compound; symmetry; case; functional; result
rutile germanium dioxide; P42/mnm; substitutional Ni impurity at the Ge site (Ni_Ge); DD-RSH-CAM; "distance from the Ni atom to its nearest neighbour, O (charge -2) 2.00 Å; displacement of the Ni atom from the lattice site (charge -2) 0.00 Å"
ordered Mg0.5Zn0.5O; Pmc21; Ni in an interstitial position (Ni_i), ordered alloy; DD-RSH-CAM; "distance from the Ni atom to its nearest neighbour, O (charge +2) 2.05 Å; distance from the Ni atom to its nearest neighbour, O (charge +1) 2.01 Å; distance from the Ni atom to its nearest neighbour, O (charge 0) 1.88 Å"